Computed values

Hf [P63/mmc], Cr migration by the interstitial mechanism / r²SCAN / μ(Cr) at the transition state: 0 Bohr magnetons / transition-state relaxation volume: 15.3 Å^3 / shortest Cr-Hf interatomic distance at the saddle point: 2.38 Å
AlTi$_{2}$N [P6$_{3}$/mmc], interstitial chromium diffusion / optB86b-vdW on r2SCAN geometries / Cr magnetic moment in the lowest-energy configuration: 1.45 Bohr magnetons
Os [P63/mmc], Cr migration by the vacancy mechanism, on Os's site, paired with a vacancy of Os / PBEsol on r2SCAN geometries / Cr magnetic moment in the lowest-energy configuration: 0 Bohr magnetons